Simulation summary

| compound | case | theory | shortest C-Ir distance (adsorbate C, surface Ir) [Å] | shortest O-Ir distance (adsorbate O, surface Ir) [Å] | internal C-H bond length of the adsorbate [Å] | internal C-O bond length of the adsorbate [Å] | internal O-H bond length of the adsorbate [Å] |
|---|---|---|---|---|---|---|---|
| CH$_2$OH adsorbed on the Ir(211) surface precovered with 12.8 × 10^14 F atoms/cm² | in-plane cell area 1.09 nm² | rev-vdW-DF2 | 2.09 | 2.15 | 1.09 | 1.39 | 1.02 |